{"compound": "the reaction Ru(EtCp)(dmpd)* → Ru(cyclo[C(CHCH3)CHCHCHCH])(dmpd)* + H* on Ru(0001) precovered with 1.3 (EtCp) per nm²", "system": "1.59 nm² cell, dmpd: 2,4-dimethylpentadienyl", "method": "harmonic transition-state theory on r2SCAN+rVV10//rev-vdW-DF2", "remark": "the same calculation in rev-vdW-DF2 missed its lab check on clean surfaces' barriers; may be too fast, as any rise to the separated fragments isn't counted", "decadic logarithm of the forward rate coefficient in s⁻¹ at 200 °C": 9.6, "decadic logarithm of the forward rate coefficient in s⁻¹ at 300 °C": 10.2, "decadic logarithm of the forward rate coefficient in s⁻¹ at 400 °C": 10.7}
{"compound": "step in which adsorbed CH2C(O)CHCHCH and adsorbed O react to give adsorbed CH2C(O)CHCCH and adsorbed OH on Mo(110)", "method": "harmonic transition-state theory on RPBE//rev-vdW-DF2", "log10(kf/s⁻¹) at 200 °C, per site at unit coverages": -3.4, "log10(kf/s⁻¹) at 300 °C, per site at unit coverages": -0.4, "log10(kf/s⁻¹) at 400 °C, per site at unit coverages": 1.6, "log₁₀(k_−1/s⁻¹), reverse step, per site with θ = 1 for each reacting adsorbate, T = 300 °C": 4.8}
{"compound": "elementary step Mo(NH2)I2* → Mo(NH2)I* + I* on β-Mo2N(001) (Mo/N termination)", "method": "harmonic transition-state theory on RPBE//rev-vdW-DF2", "remark": "the program warned about an electronic state", "decadic logarithm of the forward rate coefficient in s⁻¹ at 200 °C": 11.3, "decadic logarithm of the forward rate coefficient in s⁻¹ at 300 °C": 11.5, "decadic logarithm of the forward rate coefficient in s⁻¹ at 400 °C": 11.6, "log₁₀(k_−1/s⁻¹), reverse step, per site with θ = 1 for each reacting adsorbate, T = 300 °C": 6.1}
{"compound": "the reaction Ti(N(CH3)2)Cl* → TiCl* + N(CH3)2* on Si-terminated C54-TiSi2(111)", "method": "harmonic transition-state theory on rev-vdW-DF2", "remark": "this method missed its lab check on barriers", "decadic logarithm of the forward rate coefficient in s⁻¹ at 200 °C": 11.2, "decadic logarithm of the forward rate coefficient in s⁻¹ at 300 °C": 11.5, "decadic logarithm of the forward rate coefficient in s⁻¹ at 400 °C": 11.7, "log₁₀(k_−1/s⁻¹), reverse step, per site with θ = 1 for each reacting adsorbate, T = 300 °C": 11.4}
{"compound": "elementary step Ta(NH3)Cl3(ad) → TaCl3(ad) + NH3(ad) on ε-TaN(10-11) terminated by N atoms", "method": "harmonic transition-state theory on r2SCAN+rVV10//rev-vdW-DF2", "remark": "the same calculation in rev-vdW-DF2 missed its lab check on barriers", "decadic logarithm of the forward rate coefficient in s⁻¹ at 200 °C": 2.7, "decadic logarithm of the forward rate coefficient in s⁻¹ at 300 °C": 4.4, "decadic logarithm of the forward rate coefficient in s⁻¹ at 400 °C": 5.7, "log₁₀(k_−1/s⁻¹), reverse step, per site with θ = 1 for each reacting adsorbate, T = 300 °C": -0.5}
{"compound": "the reaction PO* → O* + P* on Ir(111)", "method": "harmonic transition-state theory on rev-vdW-DF2", "remark": "this method missed its lab check on barriers", "decadic logarithm of the forward rate coefficient in s⁻¹ at 200 °C": -2.6, "decadic logarithm of the forward rate coefficient in s⁻¹ at 300 °C": 0.1, "decadic logarithm of the forward rate coefficient in s⁻¹ at 400 °C": 2.0, "log₁₀(k_−1/s⁻¹), reverse step, per site with θ = 1 for each reacting adsorbate, T = 300 °C": 3.0}
{"compound": "the reaction SiClF3* → SiClF2* + F* on Si-terminated TaSi2(10-12)", "method": "harmonic transition-state theory on rev-vdW-DF2", "remark": "this method missed its lab check on barriers; the saddle is mainly another motion than the bond's breaking", "decadic logarithm of the forward rate coefficient in s⁻¹ at 200 °C": 5.4, "decadic logarithm of the forward rate coefficient in s⁻¹ at 300 °C": 6.5, "decadic logarithm of the forward rate coefficient in s⁻¹ at 400 °C": 7.3, "log₁₀(k_−1/s⁻¹), reverse step, per site with θ = 1 for each reacting adsorbate, T = 300 °C": 3.7, "log10 of the reaction probability per incident gas molecule at 300 °C": -7.1}
{"compound": "decomposition of adsorbed Al(N(CH3)2)F2 to adsorbed AlF2 and N(CH3)2 on aluminum-terminated Al3Ta(110)", "method": "harmonic transition-state theory on rev-vdW-DF2", "remark": "this method missed its lab check on barriers", "decadic logarithm of the forward rate coefficient in s⁻¹ at 200 °C": 1.8, "decadic logarithm of the forward rate coefficient in s⁻¹ at 300 °C": 3.8, "decadic logarithm of the forward rate coefficient in s⁻¹ at 400 °C": 5.2, "log₁₀(k_−1/s⁻¹), reverse step, per site with θ = 1 for each reacting adsorbate, T = 300 °C": 9.5, "log10 of the reaction probability per incident gas molecule at 300 °C": 0.0}
{"compound": "elementary step CH2CHCCH2* + * → CH2CHCCH* + H* on Rh(211)", "method": "harmonic transition-state theory on optB88-vdW//rev-vdW-DF2", "remark": "the same calculation in rev-vdW-DF2 missed its lab check on barriers", "decadic logarithm of the forward rate coefficient in s⁻¹ at 200 °C": 9.2, "decadic logarithm of the forward rate coefficient in s⁻¹ at 300 °C": 9.9, "decadic logarithm of the forward rate coefficient in s⁻¹ at 400 °C": 10.4, "log₁₀(k_−1/s⁻¹), reverse step, per site with θ = 1 for each reacting adsorbate, T = 300 °C": 5.4}
{"compound": "cleavage of hydrogen from surface-bound SiH2OH, with SiHOH and H both staying adsorbed, on tetragonal WSi2(112) terminated by silicon", "method": "harmonic transition-state theory on optB88-vdW//rev-vdW-DF2", "remark": "the same calculation in rev-vdW-DF2 missed its lab check on barriers", "decadic logarithm of the forward rate coefficient in s⁻¹ at 200 °C": 6.9, "decadic logarithm of the forward rate coefficient in s⁻¹ at 300 °C": 8.0, "decadic logarithm of the forward rate coefficient in s⁻¹ at 400 °C": 8.8, "log₁₀(k_−1/s⁻¹), reverse step, per site with θ = 1 for each reacting adsorbate, T = 300 °C": 4.9}
{"compound": "reaction Al(CH3CH(CH2)CH3)3I* + Cu* → Al(CH3CH(CH2)CH3)2I* + Cu(CH3CH(CH2)CH3)* on Al-terminated θ-CuAl2(001)", "method": "harmonic transition-state theory on r2SCAN+rVV10//rev-vdW-DF2", "remark": "the same calculation in rev-vdW-DF2 missed its lab check on barriers; the surface itself rearranges; the saddle is only one stage's, and another may be higher; DFT didn't follow the whole path; the saddle is mainly another motion than the bond's breaking", "log10(kf/s⁻¹) at 200 °C, per site at unit coverages": 6.7, "log10(kf/s⁻¹) at 300 °C, per site at unit coverages": 7.8, "log10(kf/s⁻¹) at 400 °C, per site at unit coverages": 8.5}
{"compound": "the reaction NiCl* → Ni* + Cl* on Al/Ni-terminated NiAl(110) precovered with 7.5 AlCl per nm²", "system": "0.94 nm² cell", "method": "harmonic transition-state theory on r2SCAN+rVV10//rev-vdW-DF2", "remark": "the same calculation in rev-vdW-DF2 missed its lab check on clean surfaces' barriers; the layer rearranges into a higher form than its reference, and a lower one may exist; the barrier may be far too high, as the top wasn't joined to the reactant; no saddle, as the path falls straight to the products", "decadic logarithm of the forward rate coefficient in s⁻¹ at 200 °C": 5.5, "decadic logarithm of the forward rate coefficient in s⁻¹ at 300 °C": 6.6, "decadic logarithm of the forward rate coefficient in s⁻¹ at 400 °C": 7.5}